First-principles data

With B3LYP-D4/C-PCM, we obtain for the second transition state (TS2) of Si–Si bond oxidation by the HO$_{2}$⁻ anion in water, SiH$_{2}$(SiH$_{3}$)–SiH$_{3}$ cluster model of Si (2 further explicit waters, etchant at 1 mol/L, multistep oxidation; at this point: Si-O forms, Si-Si breaks, O-O breaks and H transfer) a d(Si–Si) for the bond to the leaving group of 2.465 Å, an imag. freq. (abs. value) of 528 1/cm, a forming Si–O bond distance of 2.507 Å and an angle between the forming bond and the leaving-group bond of 42 °.